Co2PdPtNi8 [C2/m]
functional: EAM (force field)
Hill shear modulus: 70.02 GPa
Hill-averaged Young's modulus: 186.8 GPa
highest Γ-point phonon frequency of the simulation cell: 305.6 cm^-1
energy of mixing ΔE_mix (reference states: CoPdNi4 and CoPtNi4, both in space group Cmmm): 4.328 meV atom⁻¹
Poisson's ratio (Voigt–Reuss–Hill average): 0.334
polycrystalline longitudinal sound velocity: 5.117 km s⁻¹

CaMoO4 [Cmcm]
functional: DFT (PBEsol)
Hill shear modulus: 20.57 GPa
Hill-averaged Young's modulus: 54.70 GPa
Poisson's ratio (Voigt–Reuss–Hill average): 0.330
polycrystalline longitudinal sound velocity: 4.601 km s⁻¹
aggregate shear-wave velocity V_S: 2.319 km s⁻¹
expt.: CaMoO4 (I41/a): shear modulus 39.84 GPa (293 K, Hill average from single-crystal elastic constants), Young's modulus 103 GPa, longitudinal speed of sound 5.634 km/s (293 K, Hill average from single-crystal elastic constants), transverse speed of sound 3.06 km/s (293 K, Hill average from single-crystal elastic constants); CaMoO4 (tetragonal, I41/a): Poisson's ratio 0.286 (single crystal, 298 K, Hill average of single-crystal constants, adiabatic, ultrasonic pulse)